DFT results

[HSE06 on r²SCAN+rVV10 geometries] freestanding Hf0.5Zr0.5O2 membrane with (010) faces and 6 cation layers, derived from the polar oIII polymorph (Pca2_1), -1.5% in-plane biaxial strain, no adsorbates, polar axis along [001], Hf and Zr on alternating planes (remark: not checked against measurements): surface energy (mean of both faces, relative to the equally strained crystal) = 1.90 J/m², energy relative to the bulk monoclinic (P21/c) phase without strain = 595.6 meV per cation, energy of the equally strained crystal that it was cut from relative to the bulk monoclinic (P21/c) phase without strain = 86.9 meV per cation, magnitude of the difference between its faces' vacuum levels = 0.00 eV
[PBEsol on r²SCAN+rVV10 geometries] substrate-free ZrO2 film 6 cation layers thick, cut parallel to the (-101) plane of the monoclinic P21/c crystal, clean slab (remark: not checked against measurements): surface energy (mean of both faces) = 1.29 J/m², energy relative to the bulk monoclinic (P21/c) phase = 474.8 meV per cation, magnitude of the difference between its faces' vacuum levels = 0.00 eV
[one-shot HSE06 on r²SCAN+rVV10 orbitals and geometries] a free-standing (110) film of 8 cation layers cut from polar orthorhombic (Pca21) HfO2, polar axis c, with 3 × (O replaced by NH) on each face per 36 Å² cell (remark: not checked against measurements): surface energy (mean of both faces, relative to the crystal and free NH3 and H2O at 0 K) = 2.94 J/m², energy relative to the bulk monoclinic (P21/c) phase and free NH3 and H2O at 0 K = 910.1 meV per cation, energy of the crystal that it was cut from relative to the bulk monoclinic (P21/c) phase = 71.9 meV per cation, energy change from the bare film (per O replaced by NH, taking up NH3 and giving off H2O, negative if favorable) = 0.966 eV